First-principles data

## monoclinic Zn6TaV3O16 (Cm)
AK13 results
remark: doubtful
average electron effective mass: 4.56 m0